Simulation summary

Ti2VS2Se4 (space group P3m1)
functional: rev-vdW-DF2
total magnetic moment per atom: 0.11 μ_B/atom

CoCu (space group #194), uniaxial strain ∥ [11̄00]: +1.6%
functional: PBE
total magnetic moment per atom: 0.78 μ_B/atom

TiAlI6 (space group R3), on the lattice of TiCrI6
functional: LDA
total magnetic moment per atom: 0.12 μ_B/atom

Fe2CoPt (space group P-6m2)
functional: PBE
total magnetic moment per atom: 1.78 μ_B/atom

Sr₂GeReO₆ (space group #164)
functional: PBEsol
remark: not the ground state
total magnetic moment per atom: 0.27 μ_B/atom

Mn₂NiGaAl₄ (space group #47)
functional: LDA
total magnetic moment per atom: 0.63 μ_B/atom

HfZrCrN₃ (space group #156), uniaxial strain ∥ [11̄00]: +0.75%
functional: r2SCAN
total magnetic moment per atom: 0.00 μ_B/atom

SrCrB₃O₇ (space group #67)
functional: r2SCAN
total magnetic moment per atom: 0.25 μ_B/atom